First-principles data

r²SCAN on r²SCAN+rVV10 geometries run on hydroxylated m-HfO2(-111) slab with 2.3 singly coordinated and 2.3 bridge-bonded OH groups per nm² of surface, intact adsorbed ZrCl4, coverage 0.76 per nm² (remark: at best metastable, as a reacted form is lower; a bond of the surface opens) finished: shift of the vacuum level by the adsorbate (relative to the adsorbate-free surface) = 0.76 eV
rev-vdW-DF2 on r²SCAN+rVV10 geometries run on single Cu atom on freestanding 1T-ZrS2 monolayer with one S vacancy in the top S layer (remark: not checked against measurements) finished: barrier to pass through the sheet from where it lands (from above) = 1.34 eV, barrier to pass through the sheet from where it lands (from below) = 1.10 eV
transition-state theory on rev-vdW-DF2//r²SCAN+rVV10 run on amorphous Si3N4 with 4.3 NH2 and 4.3 NH per nm², reaction Mo(CO)6 → MoC6O6(NH2)* (in which the surface's Si-N bond parts, with what it took from the surface in brackets) at a full inhibitor layer of 1,2,4-triazole (bound by triazole + NH2* → C2H2N3* + NH3; 3.4 per nm²), less one molecule per cell,, 1.16 nm² cell, gas at 10 Pa (remark: not checked against measurements; its edge-sharing tetrahedra may be unusually reactive; one patch of a glass that a learned potential made; the slab has a lower form; with estimated vibrations) finished: log10 of the net rate per site in s⁻¹, ignoring competing reactions (150 °C) = -18.5, log10 of the net rate per site in s⁻¹, ignoring competing reactions (250 °C) = -15.0, log10 of the net rate per site in s⁻¹, ignoring competing reactions (350 °C) = -12.8
r²SCAN (VASP) run on cubic indium phosphide (InP) (F-43m), Se_P at the (111) CTB, a rotation twin, charge +1 finished: Bader charge of Se (on the site nearest the fault plane) = -0.8 e, shortest Se-In distance (on the site nearest the fault plane) = 2.740 Å, displacement of Se off its site (on the site nearest the fault plane) = 0.00 Å, Bader charge of Se (far from the fault) = -0.8 e, shortest Se-In distance (far from the fault) = 2.740 Å, displacement of Se off its site (far from the fault) = 0.00 Å
DFT (LDA) run on 2L MoS2 (3R, AbA/BcB), under a vertical pressure of 4 GPa, sites lettered from the bottom, anions in capitals (remark: not checked against measurements) finished: valence band maximum relative to the vacuum above = -5.348 eV, conduction band minimum relative to the vacuum above = -4.515 eV
B2GP-PLYP-D3(BJ)//ωB97X-D3(BJ) run on gas-phase dissociative electron attachment e⁻ + SiMeBr → SiMe + Br⁻ (remark: not checked against measurements) finished: thermochemical threshold energy at 0 K = 0.58 eV
DFT-PBEsol run on perovskite modification of SrTiO3, (001) film at +3% biaxial strain, space group Ima2, pseudocubic axes a ≤ b (remark: the same calculation in PBEsol on the r2SCAN+rVV10 structure missed its lab check) finished: optical permittivity along a = 5.43, optical permittivity along b = 5.43, optical permittivity along c = 5.90
ωB97M-V//ωB97X-D3(BJ) run on the gas-phase dissociative ionization e⁻ + RuCp(SiH3)(CO)2 → Ru(SiH3)(CO)2 + Cp⁺ + 2 e⁻ (remark: not checked against measurements) finished: thermochemical threshold energy at 0 K = 12.92 eV